Calculated properties

B6P (R-3m), at 3 GPa | r²SCAN | calculated electronic band gap 2.70 eV [observed: B6P (rhombohedral, R-3m) at ambient pressure: band gap = 3.4 eV (298 K, indirect)]
trigonal Al1 Ca1 Cu1 Sb2 (P3m1), (0001) in-plane biaxial strain of +1.5%, no out-of-plane cell relaxation | GGA-PBEsol | calculated electronic band gap 0.00 eV
Sc2Ge2Te5 (P-3m1), +1% uniaxial strain along [1-100] | PBEsol0 | calculated electronic band gap 1.66 eV
anti-CdCl2-type Cs2O (R-3m), -1.2% (0001) biaxial strain | HSE06@PBE | calculated electronic band gap 2.35 eV [observed: unstrained Cs2O (R-3m): band gap = 2.0 eV (approximate)]